Computed values

Calculations on a 5-atom Au cluster on Ru(0001), with a full layer of H in fcc hollows (lowest form found, unreacted with the surface) with r2SCAN+rVV10 (remark: this method missed its lab check; rests on an intact structure that is metastable against reacting with the surface) yield an E_b/n relative to isolated adatoms (positive = attractive) of 0.66 eV, a detachment energy of one atom to an isolated adatom of 0.61 eV, an energy per metal atom referenced to the bulk phase of the metal of 0.94 eV, a cohesive energy per atom of the adsorbed cluster, including its bonding to the surface, vs. free atoms (positive = bound) of 2.88 eV and a ΔE of fission into supported clusters of size 3 and 2 of 1.49 eV. With HSE06+D3(BJ)//r2SCAN+rVV10, we obtain for Ru6 cluster adsorbed on clean GaN(10-10) (most stable cluster geometry obtained, surface reaction not included) (remark: the same calculation in r2SCAN+rVV10 missed its lab check; a larger cell may hold a lower, longer shape; the program warned about an electronic state; the flat form isn't level) an E_b/n relative to isolated adatoms (positive = attractive) of 1.42 eV, a cohesive energy per atom of the adsorbed cluster, including its bonding to the surface, vs. free atoms (positive = bound) of 4.18 eV and a ΔE of fission into supported clusters of size 4 and 2 of 2.62 eV.